Simulation summary

Formula & Space group & System & Theory & Remark & Weakest principal component of the ¹H hyperfine interaction [MHz] & Middle principal ¹H HFC value by magnitude [MHz] & ¹H principal hyperfine coupling constant (largest in magnitude) [MHz] \\
\hline
monoclinic Ga2O3 & - & H_i-Li_Ga complex, charge +1, spin 1, on the Ga site with 4 O at a mean 1.84 Å, about Cs symmetry, nucleus: H with 1 O at 0.97 Å, part of the defect, 3.39 Å from the atom with the most spin & HSE06 & - & -1.15 & -1.57 & 1.97 \\
HfSiO4 & I41/amd & H_i-B_Si complex, charge +1, spin 1/2, about C1 symmetry, nucleus: H with 1 O at 0.98 Å and 1 Hf at 2.55 Å, part of the defect, 2.71 Å from the atom with the most spin & HSE06 & - & -2.89 & -3.06 & 6.61 \\
zinc-blende GaP & F-43m & vacancy of Ga next to interstitial H, charge -1, spin 1/2, about Cs symmetry, nucleus: H with 1 P at 1.42 Å, part of the defect, 2.98 Å from the atom with the most spin & HSE06 & - & -1.20 & -1.87 & 5.93 \\
zircon-type ZrSiO4 & - & H_i-La_Zr complex, charge +2, spin 1, about C1 symmetry, nucleus: H with 1 O at 0.99 Å and 1 La at 2.67 Å, part of the defect, 6.53 Å from the atom with the most spin & HSE06 & the defect's images may have set the spin's place & -0.19 & -0.27 & 0.38 \\